Relaxed structures from a DFT study of Zr substituting for Ni at the Σ5 (210)[001] symmetric tilt grain boundary in CsCl-type NiAl; one Zr atom per 0.37 nm² of boundary, pulled along its normal at 0 K with the lateral lattice held, 88-site bicrystal 5.7 Å across at its narrowest with boundaries 14 Å apart

They can include metastable forms, forms that only their symmetry keeps from distorting, and reference structures, such as a clean host or a free molecule. Many lattices were held, and may come from another functional. Learned potentials proposed many of the starting structures, and made any amorphous part.

A periodic cell (44 Al, 42 Ni and 2 Zr atoms), relaxed in RPBE with the lattice held, which leaves a tensile stress of 4.2 GPa along z:
88
Lattice="5.8323 0 0 2.9162 6.5207 0 0 0 31.139" pbc="T T T"
Al 6.569 4.181 0.85
Al 3.652 3.887 1.032
Ni 5.099 5.89 1.897
Ni 8.037 5.883 1.909
Al 3.657 1.35 2.139
Al 0.743 1.395 2.417
Ni 2.192 3.332 2.996
Ni 5.121 3.327 2.977
Al 6.563 5.25 3.819
Al 3.662 5.275 3.803
Ni 2.234 0.752 4.35
Ni 5.079 0.744 4.351
Al 3.663 2.69 5.02
Al 6.566 2.676 5.037
Ni 2.202 4.613 5.751
Ni 5.11 4.617 5.78
Al 0.742 0.1 6.36
Al 3.655 0.091 6.381
Ni 2.198 2.058 7.024
Ni 5.115 2.051 7.053
Al 3.654 4.013 7.746
Al 6.576 4.013 7.744
Ni 5.112 5.994 8.381
Ni 8.033 5.994 8.362
Al 0.742 1.436 9.036
Al 3.656 1.436 9.036
Ni 5.115 3.38 9.74
Ni 2.197 3.401 9.753
Al 3.643 5.363 10.374
Al 6.587 5.363 10.372
Ni 2.201 0.793 10.995
Ni 5.114 0.838 11.035
Al 3.63 2.774 11.769
Al 6.599 2.774 11.768
Ni 5.117 4.698 12.309
Ni 2.199 4.776 12.436
Al 0.818 0.212 12.983
Al 3.581 0.21 12.989
Ni 5.114 2.227 13.786
Ni 2.198 2.182 13.88
Al 3.7 4.187 14.429
Al 6.528 4.188 14.432
Ni 5.109 6.249 15.252
Zr 5.121 0.07 15.365
Al 2.171 2.332 16.419
Al 5.089 2.626 16.601
Ni 0.705 0.63 17.478
Ni 3.642 0.623 17.466
Al 5.084 5.162 17.71
Al 7.998 5.117 17.987
Ni 3.62 3.185 18.547
Ni 6.549 3.18 18.565
Al 5.079 1.237 19.373
Al 2.178 1.262 19.389
Ni 3.662 5.769 19.921
Ni 6.507 5.759 19.919
Al 2.174 3.837 20.607
Al 5.078 3.822 20.59
Ni 3.631 1.896 21.349
Ni 6.538 1.899 21.321
Al 7.999 6.413 21.93
Al 5.086 6.421 21.95
Ni 3.626 4.462 22.623
Ni 6.543 4.454 22.593
Al 2.165 2.5 23.313
Al 5.088 2.5 23.316
Ni 0.708 0.52 23.931
Ni 3.629 0.519 23.951
Al 5.085 5.077 24.606
Al 7.999 5.077 24.605
Ni 3.625 3.132 25.31
Ni 6.544 3.112 25.322
Al 2.153 1.149 25.942
Al 5.099 1.15 25.944
Ni 3.627 5.675 26.605
Ni 6.54 5.72 26.565
Al 2.142 3.739 27.338
Al 5.111 3.739 27.338
Ni 3.624 1.815 27.878
Ni 6.541 1.736 28.006
Al 5.16 6.302 28.559
Al 7.923 6.3 28.553
Ni 3.627 4.286 29.355
Ni 6.543 4.331 29.449
Al 2.212 2.325 30.002
Al 5.04 2.325 29.999
Ni 3.632 0.263 30.823
Zr 3.62 6.443 30.935

A periodic cell (44 Al, 42 Ni and 2 Zr atoms), relaxed in RPBE with the lattice held, which leaves a tensile stress of 8.2 GPa along z:
88
Lattice="5.8323 0 0 2.9162 6.5207 0 0 0 32.0203" pbc="T T T"
Al 6.561 4.134 0.83
Al 3.645 3.772 1.12
Ni 5.079 5.778 1.968
Ni 8.048 5.77 1.975
Al 3.652 1.231 2.266
Al 0.741 1.272 2.527
Ni 2.187 3.222 3.112
Ni 5.122 3.217 3.08
Al 3.658 5.176 3.932
Al 6.56 5.158 3.931
Ni 5.078 0.648 4.489
Ni 2.226 0.656 4.499
Al 3.661 2.611 5.181
Al 6.561 2.597 5.194
Ni 2.195 4.549 5.921
Ni 5.111 4.552 5.952
Al 0.737 0.041 6.547
Al 3.652 0.038 6.564
Ni 2.192 2.013 7.232
Ni 5.114 2.012 7.266
Al 3.651 3.982 7.962
Al 6.572 3.982 7.963
Ni 5.11 5.975 8.618
Ni 8.029 5.972 8.587
Al 0.738 1.42 9.288
Al 3.653 1.42 9.285
Ni 2.196 3.387 10.011
Ni 5.112 3.379 10.009
Al 3.635 5.367 10.644
Al 6.59 5.367 10.642
Ni 2.199 0.794 11.299
Ni 5.11 0.847 11.326
Al 3.625 2.795 12.076
Al 6.599 2.795 12.075
Ni 5.114 4.737 12.594
Ni 2.197 4.81 12.748
Al 0.808 0.252 13.342
Al 3.585 0.25 13.35
Ni 5.111 2.278 14.11
Ni 2.195 2.241 14.259
Al 3.7 4.255 14.779
Al 6.525 4.255 14.782
Ni 5.106 6.303 15.697
Zr 5.12 0.179 15.803
Al 2.176 2.383 16.84
Al 5.093 2.744 17.13
Ni 0.691 0.746 17.985
Ni 3.659 0.738 17.978
Al 5.086 5.284 18.275
Al 7.998 5.243 18.537
Ni 3.617 3.299 19.09
Ni 6.552 3.293 19.12
Al 5.08 1.34 19.941
Al 2.179 1.358 19.942
Ni 3.66 5.867 20.498
Ni 6.513 5.859 20.51
Al 2.178 3.919 21.204
Al 5.077 3.905 21.191
Ni 6.543 1.967 21.932
Ni 3.628 1.964 21.964
Al 5.086 6.478 22.574
Al 8.002 6.475 22.557
Ni 6.547 4.503 23.241
Ni 3.624 4.504 23.277
Al 2.167 2.534 23.974
Al 5.088 2.535 23.973
Ni 0.709 0.544 24.597
Ni 3.629 0.541 24.628
Al 5.085 5.096 25.295
Al 8 5.096 25.299
Ni 3.627 3.138 26.02
Ni 6.543 3.13 26.022
Al 2.149 1.15 26.652
Al 5.104 1.15 26.653
Ni 3.629 5.67 27.337
Ni 6.54 5.722 27.309
Al 2.14 3.722 28.086
Al 5.114 3.721 28.087
Ni 3.625 1.779 28.604
Ni 6.542 1.707 28.758
Al 5.153 6.266 29.361
Al 7.931 6.265 29.353
Ni 3.628 4.239 30.121
Ni 6.544 4.276 30.27
Al 2.214 2.261 30.792
Al 5.039 2.261 30.789
Ni 3.63 0.214 31.707
Zr 3.62 6.337 31.813

A periodic cell (44 Al, 42 Ni and 2 Zr atoms), relaxed in RPBE with the lattice held, which leaves a tensile stress of 7.6 GPa along z:
88
Lattice="5.8323 0 0 2.9162 6.5207 0 0 0 32.9016" pbc="T T T"
Al 6.548 5.329 0.267
Al 3.642 2.998 1.226
Ni 2.29 4.994 2.139
Ni 4.982 4.996 2.138
Al 3.635 0.429 2.594
Al 0.722 0.47 2.875
Ni 2.251 2.38 3.46
Ni 5.023 2.378 3.462
Al 6.55 4.319 4.043
Al 3.639 4.37 4.172
Ni 5.141 6.335 4.788
Ni 7.961 6.333 4.771
Al 3.637 1.791 5.499
Al 6.551 1.781 5.463
Ni 2.159 3.764 6.141
Ni 5.111 3.758 6.153
Al 3.632 5.743 6.813
Al 6.554 5.742 6.836
Ni 2.169 1.186 7.531
Ni 5.102 1.187 7.537
Al 3.635 3.168 8.171
Al 6.551 3.169 8.181
Ni 5.089 5.141 8.848
Ni 8.013 5.149 8.861
Al 0.719 0.583 9.569
Al 3.634 0.584 9.564
Ni 2.177 2.571 10.177
Ni 5.092 2.584 10.206
Al 3.626 4.546 10.898
Al 6.558 4.545 10.898
Ni 5.095 6.483 11.648
Ni 8.006 6.497 11.627
Al 3.602 1.97 12.204
Al 6.582 1.968 12.204
Ni 2.174 3.92 12.946
Ni 5.092 3.932 12.898
Al 3.636 5.89 13.705
Al 6.549 5.889 13.711
Ni 5.091 1.411 14.079
Ni 2.176 1.381 14.305
Al 3.67 3.301 15.017
Al 6.512 3.3 15.016
Ni 5.088 5.274 15.73
Zr 5.101 0.258 16.381
Al 2.184 1.193 16.718
Al 5.093 3.524 17.677
Ni 3.752 1.526 18.588
Ni 6.444 1.527 18.59
Al 5.099 6.093 19.044
Al 8.011 6.052 19.326
Ni 3.711 4.144 19.913
Ni 6.483 4.142 19.911
Al 2.184 2.203 20.493
Al 5.095 2.152 20.623
Ni 0.773 0.189 21.221
Ni 3.593 0.186 21.238
Al 2.183 4.741 21.913
Al 5.098 4.731 21.95
Ni 3.623 2.764 22.604
Ni 6.575 2.757 22.591
Al 2.18 0.779 23.286
Al 5.102 0.779 23.263
Ni 3.633 5.335 23.987
Ni 6.565 5.336 23.981
Al 2.183 3.353 24.631
Al 5.099 3.353 24.622
Ni 0.721 1.373 25.311
Ni 3.645 1.381 25.299
Al 5.1 5.938 26.014
Al 8.015 5.939 26.02
Ni 6.557 3.951 26.627
Ni 3.642 3.938 26.657
Al 2.176 1.977 27.348
Al 5.108 1.976 27.348
Ni 0.729 0.025 28.077
Ni 3.64 0.039 28.098
Al 2.153 4.554 28.654
Al 5.133 4.552 28.654
Ni 3.642 2.59 29.348
Ni 6.56 2.603 29.396
Al 2.186 0.633 30.162
Al 5.098 0.632 30.154
Ni 3.643 5.112 30.529
Ni 6.559 5.141 30.755
Al 2.223 3.222 31.467
Al 5.064 3.22 31.467
Ni 3.647 1.247 32.181
Zr 3.63 6.264 32.832

A periodic cell (44 Al, 42 Ni and 2 Zr atoms), relaxed in RPBE with the lattice held, which leaves a tensile stress of 10.6 GPa along z:
88
Lattice="5.8323 0 0 2.9162 6.5207 0 0 0 33.7829" pbc="T T T"
Al 6.557 5.341 0.301
Al 3.641 2.864 1.263
Ni 2.287 4.893 2.206
Ni 4.989 4.889 2.199
Al 3.635 0.305 2.795
Al 0.724 0.354 2.976
Ni 2.249 2.275 3.592
Ni 5.025 2.273 3.596
Al 6.55 4.228 4.175
Al 3.641 4.279 4.293
Ni 7.975 6.241 4.938
Ni 5.129 6.243 4.954
Al 6.552 1.704 5.629
Al 3.636 1.714 5.671
Ni 2.16 3.698 6.314
Ni 5.11 3.693 6.332
Al 3.633 5.683 7.013
Al 6.555 5.687 7.032
Ni 5.102 1.143 7.747
Ni 2.169 1.143 7.75
Al 3.634 3.129 8.392
Al 6.553 3.131 8.401
Ni 5.09 5.11 9.078
Ni 8.012 5.119 9.098
Al 0.718 0.562 9.821
Al 3.636 0.563 9.815
Ni 2.177 2.551 10.445
Ni 5.093 2.568 10.459
Al 3.629 4.542 11.169
Al 6.557 4.542 11.17
Ni 5.095 6.492 11.928
Ni 8.007 6.507 11.93
Al 3.601 1.985 12.514
Al 6.583 1.985 12.514
Ni 2.176 3.949 13.246
Ni 5.092 3.974 13.214
Al 3.633 5.934 14.041
Al 6.553 5.934 14.044
Ni 5.092 1.454 14.413
Ni 2.175 1.419 14.727
Al 3.674 3.343 15.364
Al 6.51 3.344 15.359
Ni 5.092 5.317 16.059
Zr 5.094 0.404 16.79
Al 2.181 1.178 17.192
Al 5.097 3.654 18.154
Ni 3.75 1.629 19.09
Ni 6.451 1.625 19.098
Al 5.103 6.213 19.686
Al 8.014 6.165 19.867
Ni 3.712 4.245 20.487
Ni 6.489 4.243 20.483
Al 2.188 2.29 21.066
Al 5.097 2.239 21.184
Ni 0.763 0.277 21.83
Ni 3.608 0.276 21.845
Al 2.186 4.814 22.52
Al 5.101 4.804 22.562
Ni 3.628 2.825 23.224
Ni 6.577 2.82 23.205
Al 2.183 0.831 23.923
Al 5.105 0.835 23.905
Ni 3.636 5.375 24.638
Ni 6.568 5.375 24.643
Al 2.184 3.387 25.292
Al 5.104 3.388 25.283
Ni 0.726 1.399 25.991
Ni 3.648 1.408 25.97
Al 5.101 5.955 26.706
Al 8.02 5.955 26.713
Ni 6.56 3.966 27.336
Ni 3.645 3.95 27.351
Al 2.181 1.976 28.062
Al 5.109 1.975 28.061
Ni 0.731 0.01 28.82
Ni 3.644 0.025 28.82
Al 2.154 4.533 29.406
Al 5.136 4.532 29.406
Ni 3.646 2.544 30.105
Ni 6.561 2.568 30.138
Al 2.186 0.584 30.935
Al 5.105 0.584 30.933
Ni 3.646 5.064 31.304
Ni 6.563 5.099 31.619
Al 2.228 3.174 32.251
Al 5.063 3.175 32.255
Ni 3.646 1.201 32.95
Zr 3.643 6.113 33.681

A periodic cell (44 Al, 42 Ni and 2 Zr atoms), relaxed in RPBE with the lattice held, which leaves a tensile stress of 9.7 GPa along z:
88
Lattice="5.8323 0 0 2.9162 6.5207 0 0 0 34.6641" pbc="T T T"
Al 6.486 5.641 0.703
Al 3.61 3.237 2.171
Ni 5.039 5.221 2.697
Ni 8.015 5.226 2.669
Al 3.612 0.577 3.441
Al 0.697 0.595 3.464
Ni 2.191 2.495 4.208
Ni 5.035 2.497 4.207
Al 6.53 4.474 4.687
Al 3.615 4.517 4.783
Ni 5.089 6.441 5.518
Ni 7.971 6.44 5.501
Al 3.616 1.903 6.22
Al 6.53 1.896 6.201
Ni 2.145 3.889 6.814
Ni 5.085 3.884 6.832
Al 3.612 5.85 7.547
Al 6.536 5.853 7.555
Ni 2.155 1.3 8.272
Ni 5.079 1.301 8.275
Al 3.615 3.283 8.895
Al 6.535 3.285 8.901
Ni 5.073 5.249 9.588
Ni 7.995 5.259 9.61
Al 0.703 0.691 10.325
Al 3.618 0.689 10.321
Ni 2.161 2.675 10.93
Ni 5.076 2.69 10.948
Al 3.614 4.646 11.663
Al 6.541 4.645 11.659
Ni 2.165 0.061 12.424
Ni 5.076 0.075 12.404
Al 3.589 2.068 12.985
Al 6.568 2.066 12.984
Ni 2.162 4.017 13.723
Ni 5.081 4.032 13.688
Al 3.626 5.986 14.501
Al 6.538 5.986 14.509
Ni 5.08 1.499 14.872
Ni 2.166 1.471 15.154
Al 3.66 3.389 15.818
Al 6.503 3.383 15.821
Ni 5.081 5.341 16.524
Zr 5.119 0.367 17.212
Al 2.201 1.209 17.604
Al 5.105 3.548 18.561
Ni 3.772 1.53 19.502
Ni 6.466 1.53 19.507
Al 5.121 6.101 20.019
Al 8.038 6.049 20.248
Ni 3.738 4.129 20.848
Ni 6.506 4.127 20.854
Al 2.208 2.175 21.45
Al 5.119 2.121 21.579
Ni 0.791 0.155 22.207
Ni 3.622 0.154 22.201
Al 2.207 4.689 22.874
Al 5.125 4.676 22.919
Ni 3.647 2.697 23.59
Ni 6.603 2.698 23.578
Al 2.213 0.699 24.289
Al 5.124 0.703 24.266
Ni 3.659 5.233 24.963
Ni 6.594 5.225 24.977
Al 2.212 3.24 25.662
Al 5.128 3.242 25.65
Ni 0.753 1.246 26.343
Ni 3.674 1.24 26.359
Al 5.123 5.789 27.035
Al 8.054 5.79 27.041
Ni 3.673 3.81 27.717
Ni 6.588 3.811 27.73
Al 2.212 1.813 28.397
Al 5.139 1.813 28.392
Ni 6.592 6.391 29.083
Ni 3.676 6.338 29.158
Al 2.178 4.372 29.773
Al 5.163 4.375 29.768
Ni 6.591 2.322 30.429
Ni 3.685 2.373 30.429
Al 2.268 0.364 31.306
Al 5.126 0.403 31.306
Ni 3.658 4.975 31.672
Al 2.21 3.049 32.44
Al 5.182 3.163 32.455
Ni 6.85 5.186 33.007
Ni 3.71 1.205 33.184
Zr 3.493 5.057 34.353

A periodic cell (44 Al, 42 Ni and 2 Zr atoms), relaxed in RPBE with the lattice held, which leaves a tensile stress of 11.8 GPa along z:
88
Lattice="5.8323 0 0 2.9162 6.5207 0 0 0 34.2235" pbc="T T T"
Al 6.554 5.341 0.324
Al 3.638 2.825 1.285
Ni 2.28 4.862 2.248
Ni 4.986 4.857 2.236
Al 3.63 0.266 2.884
Al 0.72 0.316 3.032
Ni 2.242 2.239 3.667
Ni 5.023 2.237 3.669
Al 6.546 4.199 4.244
Al 3.637 4.249 4.357
Ni 5.122 6.212 5.039
Ni 7.975 6.211 5.025
Al 6.548 1.683 5.715
Al 3.632 1.693 5.758
Ni 2.156 3.683 6.401
Ni 5.105 3.679 6.422
Al 3.628 5.672 7.115
Al 6.55 5.676 7.133
Ni 5.097 1.139 7.85
Ni 2.165 1.14 7.858
Al 3.628 3.127 8.502
Al 6.549 3.129 8.511
Ni 5.086 5.112 9.197
Ni 8.008 5.121 9.219
Al 0.712 0.57 9.944
Al 3.632 0.57 9.937
Ni 2.173 2.558 10.579
Ni 5.088 2.575 10.584
Al 3.624 4.556 11.303
Al 6.552 4.555 11.303
Ni 5.086 0.009 12.076
Ni 5.089 6.511 12.058
Al 3.594 2.008 12.666
Al 6.581 2.007 12.665
Ni 2.171 3.983 13.393
Ni 5.087 4.009 13.364
Al 3.63 5.971 14.206
Al 6.546 5.971 14.208
Ni 5.088 1.488 14.57
Ni 2.17 1.448 14.949
Al 3.67 3.378 15.526
Al 6.504 3.379 15.522
Ni 5.087 5.347 16.228
Zr 5.094 0.505 16.986
Al 2.181 1.173 17.437
Al 5.094 3.69 18.399
Ni 3.747 1.659 19.351
Ni 6.451 1.651 19.358
Al 5.102 6.248 19.996
Al 8.012 6.198 20.144
Ni 3.709 4.276 20.78
Ni 6.49 4.276 20.778
Al 2.186 2.315 21.355
Al 5.095 2.265 21.468
Ni 0.757 0.303 22.137
Ni 3.611 0.302 22.152
Al 2.184 4.831 22.827
Al 5.101 4.822 22.87
Ni 3.627 2.836 23.534
Ni 6.576 2.832 23.511
Al 2.182 0.84 24.244
Al 5.104 0.844 24.227
Ni 3.636 5.377 24.961
Ni 6.566 5.376 24.971
Al 2.183 3.386 25.622
Al 5.104 3.388 25.612
Ni 0.725 1.395 26.33
Ni 3.646 1.404 26.309
Al 5.099 5.946 27.049
Al 8.02 5.946 27.055
Ni 3.644 3.941 27.695
Ni 6.56 3.956 27.689
Al 2.18 1.96 28.415
Al 5.108 1.959 28.415
Ni 3.643 0.005 29.17
Ni 3.646 6.507 29.189
Al 2.152 4.508 29.777
Al 5.138 4.508 29.777
Ni 3.645 2.506 30.477
Ni 6.56 2.533 30.503
Al 2.186 0.545 31.32
Al 5.103 0.545 31.318
Ni 3.645 5.027 31.682
Ni 6.561 5.066 32.058
Al 2.228 3.137 32.633
Al 5.061 3.137 32.638
Ni 3.644 1.168 33.339
Zr 3.642 6.011 34.097

A periodic cell (44 Al, 42 Ni and 2 Zr atoms), relaxed in RPBE with the lattice held, which leaves a tensile stress of 12.3 GPa along z:
88
Lattice="5.8323 0 0 2.9162 6.5207 0 0 0 34.4438" pbc="T T T"
Al 6.558 5.341 0.34
Al 3.636 2.812 1.306
Ni 4.988 4.844 2.261
Ni 2.28 4.85 2.273
Al 3.63 0.251 2.928
Al 0.721 0.3 3.062
Ni 2.241 2.224 3.704
Ni 5.025 2.222 3.706
Al 6.546 4.187 4.28
Al 3.638 4.237 4.39
Ni 5.119 6.199 5.083
Ni 7.978 6.198 5.069
Al 3.631 1.682 5.801
Al 6.549 1.673 5.758
Ni 2.156 3.674 6.443
Ni 5.105 3.67 6.466
Al 3.628 5.664 7.164
Al 6.55 5.669 7.182
Ni 2.165 1.135 7.909
Ni 5.096 1.134 7.897
Al 3.628 3.124 8.554
Al 6.549 3.126 8.563
Ni 5.085 5.111 9.258
Ni 8.007 5.118 9.276
Al 0.71 0.571 10
Al 3.632 0.571 9.994
Ni 2.171 2.56 10.642
Ni 5.086 2.576 10.643
Al 3.622 4.56 11.366
Al 6.55 4.56 11.367
Ni 5.084 0.019 12.146
Ni 5.087 6.516 12.113
Al 3.59 2.017 12.737
Al 6.58 2.016 12.736
Ni 5.084 4.023 13.435
Ni 2.168 3.997 13.46
Al 3.628 5.986 14.283
Al 6.543 5.985 14.288
Ni 5.085 1.501 14.639
Ni 2.167 1.457 15.063
Al 3.668 3.39 15.599
Al 6.5 3.391 15.597
Ni 5.081 5.358 16.305
Zr 5.105 0.572 17.081
Al 2.188 1.163 17.562
Al 5.09 3.691 18.528
Ni 3.748 1.658 19.485
Ni 6.457 1.652 19.492
Al 5.104 6.251 20.149
Al 8.015 6.203 20.284
Ni 3.71 4.281 20.926
Ni 6.495 4.28 20.929
Al 2.189 2.316 21.502
Al 5.098 2.267 21.612
Ni 0.758 0.305 22.29
Ni 3.615 0.305 22.303
Al 2.186 4.83 22.98
Al 5.102 4.821 23.023
Ni 3.629 2.832 23.688
Ni 6.577 2.829 23.665
Al 2.184 0.835 24.403
Al 5.105 0.839 24.385
Ni 3.638 5.37 25.121
Ni 6.568 5.368 25.13
Al 2.184 3.377 25.785
Al 5.106 3.379 25.776
Ni 0.726 1.384 26.496
Ni 3.647 1.392 26.477
Al 5.1 5.932 27.216
Al 8.022 5.932 27.222
Ni 3.645 3.927 27.863
Ni 6.561 3.943 27.865
Al 2.181 1.943 28.587
Al 5.109 1.943 28.586
Ni 6.56 6.508 29.335
Ni 3.646 6.484 29.368
Al 2.15 4.487 29.958
Al 5.141 4.487 29.957
Ni 3.646 2.481 30.656
Ni 6.561 2.506 30.68
Al 2.187 0.518 31.507
Al 5.103 0.518 31.507
Ni 3.646 5.002 31.859
Ni 6.562 5.048 32.286
Al 2.229 3.113 32.816
Al 5.061 3.114 32.821
Ni 3.643 1.145 33.525
Zr 3.647 5.928 34.303
